DFT results

crystal & system & method & remark & average bond length at the Ti sites [angstrom] & shortest Ti bond length [angstrom] & Ti effective coordination number & max. Ti displacement from ideal site [angstrom] & average bond length at the Si sites [angstrom] & shortest Si bond length [angstrom] \\
\hline
anatase-structured TiO₂–SiO₂ ordered as a (100) superlattice & 2/1 cation-layer sequence, zero stress, sp. gr. P1 & r2SCAN+rVV10 & not checked against measurements & 1.930 & 1.760 & 5.6 & 0.28 & 1.676 & 1.556 \\